First-principles data

With r2SCAN, we obtain for a (0 0 1)-oriented surface of orthorhombic Ni4B3 (spin-unpolarized) a surface energy γ of 2.5 J/m^2.

Calculations on a (1 1 0)-oriented surface of monoclinic In2S5 (space group C2/m) with r²SCAN+rVV10 (remark: perhaps lowered by a distortion) yield a surface energy γ of 0.2 J/m^2.

With r2SCAN, we obtain for a (0 1 0)-oriented surface of monoclinic Bi3ScTa12O36 (space group Cm) (remark: perhaps lowered by a distortion) a surface energy γ of 0.9 J/m^2.

Calculations on the (112) surface of CeRu2CP (space group Cmcm) with r2SCAN yield a surface energy γ of 1.4 J/m^2.

With r²SCAN+rVV10, we obtain for a (3 0 1)-oriented surface of tetragonal Zr3Si2 (space group P4/mbm) a surface energy γ of 2.4 J/m^2.

Calculations on a (1 1 0)-oriented surface of cubic LiAg26F27 (space group Fm-3m) with r2SCAN yield a surface energy γ of 0.5 J/m^2.

With r2SCAN, we obtain for a (2 0 1)-oriented surface of tetragonal Ti3Si (space group P4_2/n) a surface energy γ of 2.1 J/m^2.

With r²SCAN+rVV10, we obtain for a (21-30)-oriented surface of WC-type ZrSe a surface energy γ of 1.8 J/m^2.

Calculations on a (0 0 1)-oriented surface of orthorhombic ThHf2N4 (space group Cmcm) with r2SCAN yield a surface energy γ of 1.7 J/m^2.

With r2SCAN, we obtain for the (100) surface of Fe3Ga4Si (space group P-1) a surface energy γ of 1.1 J/m^2.

Calculations on a (3 2 0)-oriented surface of orthorhombic MgZnO2 (space group Pna2_1) with r2SCAN yield a surface energy γ of 1.4 J/m^2.

With r2SCAN, we obtain for a (01-12)-oriented surface of rhombohedral V5Ga2C3 (space group R-3m) a surface energy γ of 2.0 J/m^2.

Calculations on a (3 2 0)-oriented surface of orthorhombic magnesium tin nitride (space group Pna2_1) with r2SCAN (remark: may be polar) yield a surface energy γ of 1.9 J/m^2.

With r2SCAN, we obtain for a (21-37)-oriented surface of rhombohedral Fe6Ga (space group R-3m) a surface energy γ of 2.4 J/m^2.

With r²SCAN+rVV10, we obtain for the (100) surface of LaLuO3 (space group Pnma) a surface energy γ of 1.4 J/m^2.

Calculations on a (0001)-oriented surface of hexagonal niobium(IV) selenide (space group P-6m2) with r²SCAN+D4 yield a surface energy γ of 0.1 J/m^2.